Simulation summary

At the DFT-r2SCAN level, La2Pd6BSb (space group R-3m, no. 166) shows a distance between the nearest palladium and boron atoms of 2.07 Å, a distance between the nearest palladium and antimony atoms of 2.71 Å and a distance between the nearest lanthanum and palladium atoms of 3.03 Å. At the r²SCAN+rVV10 level, AgCuCl4 (space group C2/c) shows a distance between the nearest copper and chlorine atoms of 2.25 Å and a distance between the nearest silver and chlorine atoms of 2.43 Å. At the DFT-r2SCAN level, NaEuP4O12 (space group P21/c, no. 14) shows a distance between the nearest phosphorus and oxygen atoms of 1.48 Å, a distance between the nearest europium and oxygen atoms of 2.36 Å and a distance between the nearest sodium and oxygen atoms of 2.37 Å. According to DFT-r2SCAN, RbTaTeO6 (space group P-31c, no. 163) has a distance between the nearest tellurium and oxygen atoms of 1.94 Å, a distance between the nearest tantalum and oxygen atoms of 2.00 Å and a distance between the nearest rubidium and oxygen atoms of 2.92 Å. According to r²SCAN+rVV10, C18H15BrF3NO (space group P1, no. 1) has a distance between the nearest hydrogen and nitrogen atoms of 1.02 Å, a distance between the nearest carbon and hydrogen atoms of 1.08 Å, a distance between the nearest carbon and oxygen atoms of 1.23 Å, a nearest-neighbour C–C distance of 1.33 Å, a distance between the nearest carbon and fluorine atoms of 1.34 Å and a distance between the nearest carbon and bromine atoms of 1.90 Å. At the r²SCAN+rVV10 level, the thallium copper scandium chloride TlCuScCl6 (space group C2, no. 5) shows a distance between the nearest copper and chlorine atoms of 2.29 Å, a distance between the nearest scandium and chlorine atoms of 2.41 Å and a distance between the nearest thallium and chlorine atoms of 3.11 Å. According to r²SCAN+rVV10, the thallium bismuth protactinium telluride Tl3Bi3PaTe8 (space group R-3m, no. 166) has a distance between the nearest protactinium and tellurium atoms of 3.12 Å, a distance between the nearest bismuth and tellurium atoms of 3.14 Å and a distance between the nearest thallium and tellurium atoms of 3.37 Å. According to DFT-r2SCAN, Mg4BiSbN (space group Cmcm, no. 63) has a distance between the nearest magnesium and nitrogen atoms of 2.13 Å, a distance between the nearest magnesium and bismuth atoms of 2.96 Å and a distance between the nearest magnesium and antimony atoms of 2.98 Å. According to r²SCAN+rVV10, Sr2CaBiP (space group P4/mmm) has a distance between the nearest calcium and phosphorus atoms of 2.70 Å, a distance between the nearest strontium and phosphorus atoms of 2.87 Å and a distance between the nearest strontium and bismuth atoms of 3.94 Å. At the DFT-r2SCAN level, YPt6Ga4 intermetallic (space group P-6m2, no. 187) shows a distance between the nearest platinum and gallium atoms of 2.48 Å and a distance between the nearest yttrium and platinum atoms of 3.14 Å. According to DFT-r2SCAN, ZrCrNi4 intermetallic (space group F-43m, no. 216) has a nearest-neighbour Ni–Ni distance of 2.37 Å, a distance between the nearest chromium and nickel atoms of 2.80 Å and a distance between the nearest zirconium and nickel atoms of 2.80 Å. According to r²SCAN+rVV10, the potassium copper silver arsenide K4CuAgAs2 (space group C2/m, no. 12) has a distance between the nearest copper and arsenic atoms of 2.33 Å, a distance between the nearest silver and arsenic atoms of 2.53 Å and a distance between the nearest potassium and arsenic atoms of 3.37 Å. According to DFT-r2SCAN, the samarium ruthenium phosphide SmRu2P2 (space group I4/mmm, no. 139) has a distance between the nearest ruthenium and phosphorus atoms of 2.34 Å and a distance between the nearest samarium and phosphorus atoms of 3.13 Å. At the DFT-r2SCAN level, TiRhPtAu intermetallic (space group I-4m2, no. 119) shows a distance between the nearest rhodium and gold atoms of 2.77 Å, a distance between the nearest titanium and platinum atoms of 2.77 Å and a distance between the nearest titanium and rhodium atoms of 2.77 Å. According to DFT-r2SCAN, the lithium strontium cerium sulfide LiSrCeS3 (space group Pnma, no. 62) has a distance between the nearest lithium and sulfur atoms of 2.35 Å, a distance between the nearest cerium and sulfur atoms of 2.88 Å and a distance between the nearest strontium and sulfur atoms of 3.02 Å. According to r²SCAN+rVV10, C18H10Cl4N2 (space group P-1, no. 2) has a distance between the nearest carbon and hydrogen atoms of 1.08 Å, a distance between the nearest carbon and nitrogen atoms of 1.31 Å, a nearest-neighbour C–C distance of 1.37 Å and a distance between the nearest carbon and chlorine atoms of 1.71 Å. According to DFT-r2SCAN, SrPd6In6 intermetallic (space group Immm, no. 71) has a distance between the nearest palladium and indium atoms of 2.77 Å, a nearest-neighbour In–In distance of 2.91 Å and a distance between the nearest strontium and indium atoms of 3.13 Å. At the DFT-r2SCAN level, MgCu4P2 (space group R-3m) shows a distance between the nearest copper and phosphorus atoms of 2.30 Å and a distance between the nearest magnesium and phosphorus atoms of 2.83 Å. At the DFT-r2SCAN level, the sodium copper fluoride Na6CuF8 (space group I4/mmm, no. 139) shows a distance between the nearest copper and fluorine atoms of 1.94 Å and a distance between the nearest sodium and fluorine atoms of 2.28 Å. At the DFT-r2SCAN level, SrAu3In3 (space group Pmmn) shows a distance between the nearest gold and indium atoms of 2.72 Å and a distance between the nearest strontium and gold atoms of 3.36 Å. At the DFT-r2SCAN level, CoIr intermetallic (space group P4/mmm, no. 123) shows a distance between the nearest cobalt and iridium atoms of 2.59 Å. At the DFT-r2SCAN level, the lanthanum nickel rhodium arsenide La3Ni2Rh2As4 (space group P-3m1, no. 164) shows a distance between the nearest nickel and arsenic atoms of 2.38 Å, a distance between the nearest rhodium and arsenic atoms of 2.44 Å and a distance between the nearest lanthanum and arsenic atoms of 3.08 Å. At the DFT-r2SCAN level, Mg8Ag2Sn intermetallic (space group C2/m, no. 12) shows a distance between the nearest magnesium and silver atoms of 2.71 Å and a distance between the nearest magnesium and tin atoms of 2.95 Å. At the DFT-r2SCAN level, Cs2NaAu3(CN)6 (space group P63/mmc) shows a distance between the nearest carbon and nitrogen atoms of 1.16 Å, a distance between the nearest gold and carbon atoms of 1.97 Å, a distance between the nearest sodium and nitrogen atoms of 2.46 Å and a distance between the nearest cesium and nitrogen atoms of 3.26 Å. According to DFT-r2SCAN, Cu6TiGeSe8 (space group F-43m) has a distance between the nearest copper and selenium atoms of 2.39 Å, a distance between the nearest titanium and selenium atoms of 2.41 Å and a distance between the nearest germanium and selenium atoms of 2.42 Å. According to DFT-r2SCAN, the palladium fluoride PdF2 (space group Pbca, no. 61) has a distance between the nearest palladium and fluorine atoms of 1.99 Å. According to r²SCAN+rVV10, BaLaSb2Se6 (space group P21/c, no. 14) has a nearest-neighbour Se–Se distance of 2.46 Å, a distance between the nearest antimony and selenium atoms of 2.61 Å, a distance between the nearest lanthanum and selenium atoms of 3.05 Å and a distance between the nearest barium and selenium atoms of 3.26 Å. According to DFT-r2SCAN, Sm2(SeO3)3 (space group P-1, no. 2) has a distance between the nearest selenium and oxygen atoms of 1.65 Å and a distance between the nearest samarium and oxygen atoms of 2.33 Å. According to r²SCAN+rVV10, C9H11N3O2S (space group P-1, no. 2) has a distance between the nearest carbon and sulfur atoms of 1.69 Å. According to DFT-r2SCAN, Sc6Mg5Ag intermetallic (space group Cmmm, no. 65) has a distance between the nearest scandium and silver atoms of 3.00 Å and a distance between the nearest scandium and magnesium atoms of 3.05 Å. At the r²SCAN+U level, Mn4(PO4)3 (space group Cc, no. 9) shows a distance between the nearest phosphorus and oxygen atoms of 1.50 Å and a distance between the nearest manganese and oxygen atoms of 1.87 Å. At the DFT-r2SCAN level, the strontium copper antimonide SrCu2Sb2 (space group I4/mmm, no. 139) shows a distance between the nearest copper and antimony atoms of 2.62 Å and a distance between the nearest strontium and antimony atoms of 3.51 Å.